Simulation summary

Compound  System  Method  Remark  Result
aqueous [Co(HO2)(O2)(H2O)4] complex  octahedral, quintet, ligand bound by 2 O, protonated at O; ligand, in any protonation state: peroxide  ωB97M-V/SMD//B3LYP-D4 with no outer waters  a ligand is largely a radical, so the oxidation state is only formal  Co partial atomic charge (IAO) 1.37 e; IAO charge on the HO2 ligand -0.76 e; IAO charge on the O2 ligand -0.79 e; average H2O ligand charge (IAO) 0.04 e; most positive IAO partial charge among the hydrogen atoms 0.429 e; spin population ρs(Co) 2.75
aqueous [Co(C2H2O2S)(H2O)4] complex  octahedral, quartet, ligand bound by 1 carboxyl O and 1 thiol S; ligand, in any protonation state: thioglycolate  ωB97M-V/SMD//B3LYP-D4 with no outer waters  -  Co partial atomic charge (IAO) 1.32 e; intrinsic atomic orbital charge on the thioglycolate ligand -1.61 e; average H2O ligand charge (IAO) 0.07 e; most positive IAO partial charge among the hydrogen atoms 0.430 e; spin population ρs(Co) 2.75